According to r2SCAN+rVV10, Cd3 Mn1 Se4 (R3m) (remark: not the ground state) has a formation energy of -0.76 eV atom⁻¹. At the MACE-MPA-0 (machine-learned potential) level, Cu1 La6 Ni3 (Amm2) shows a formation energy of -0.17 eV atom⁻¹. At the DFT-LDA level, Ag1 Cu1 O2 (Pmna) (remark: doubtful: it includes the strain energy of another functional's geometry) shows a formation energy of -0.55 eV atom⁻¹. According to DFT (r2SCAN), Hg3 Se1 Te2 (Pmm2) has a formation energy of -0.21 eV atom⁻¹. At the hybrid DFT (HSE06) level, Hg7Se2Te5 (R3m) shows a formation energy of -0.28 eV atom⁻¹. At the RPA@r2SCAN level, Al2 Ni1 Rh1 (Pmma) (remark: doubtful: it includes the strain energy of another functional's geometry) shows a formation energy of -0.83 eV atom⁻¹. At the TM level, I1 Se2 (C2/m) (remark: doubtful: it includes the strain energy of another functional's geometry) shows a formation energy of -0.07 eV atom⁻¹. At the DFT-LDA level, Cu1 Hf2 Ru1 (Fm-3m) shows a formation energy of -0.38 eV atom⁻¹. According to DFT-LDA, InClBr2 (P1) (remark: doubtful: it includes the strain energy of another functional's geometry) has a formation energy of -1.25 eV atom⁻¹. At the DFT-LDA level, Br4 Ca2 F2 K1 Na1 (Amm2) (remark: doubtful: it includes the strain energy of another functional's geometry) shows a formation energy of -2.65 eV atom⁻¹. According to DFT (r2SCAN), Al9 Mo2 Ru1 (P312) has a formation energy of -0.28 eV atom⁻¹. At the vdW-DF3-opt1 level, BeCd3SeTe3 (Cm) shows a formation energy of -0.37 eV atom⁻¹.